Within AM05, MgHg3STe3 [Amm2] is found to have a theoretical band gap of 0.00 eV.